DFT results

1. Hf2SnSe6 in P-3m1, +1.5% biaxial strain in (0001), no Poisson relaxation: r²SCAN+D3(BJ) lowest optical phonon at the zone centre (negative if imaginary) 16.07 cm⁻¹
2. MgGeBi2 in I-42d: PET-OMat-S (machine-learned potential) lowest optical phonon at the zone centre (negative if imaginary) 13.83 cm⁻¹
3. yttrium(III) selenide in R-3c, in the La2Se3 lattice: DFT-r2SCAN lowest optical phonon at the zone centre (negative if imaginary) 73.51 cm⁻¹, mean electronic relative permittivity 5.952, long-wavelength refractive index (mean over directions) 2.440, birefringence (extraordinary less ordinary index) -0.004
4. Rb2AuH5 in I4mm, biaxially strained by +2.4% in the (001) plane: DFT-PBEsol lowest optical phonon at the zone centre (negative if imaginary) 59.07 cm⁻¹
5. Mo2Pd5Ir in Amm2, sheared by +1.12% between the [100] and [001] axes: SevenNet-0 (machine-learned potential) lowest optical phonon at the zone centre (negative if imaginary) 63.49 cm⁻¹
6. Pt6SiGe3 in C2/m, +0.8% uniaxial strain along [100]: DFT-r2SCAN lowest optical phonon at the zone centre (negative if imaginary) 45.74 cm⁻¹
7. CoPtF6 in R-3, +1.6% biaxial strain in the (10-10) plane: DFT-HSE06 lowest optical phonon at the zone centre (negative if imaginary) 115.8 cm⁻¹
8. ZnPd2Cu in Fm-3m, -1.6% biaxial strain in the (110) plane: DFT-HSE06 lowest optical phonon at the zone centre (negative if imaginary) 153.1 cm⁻¹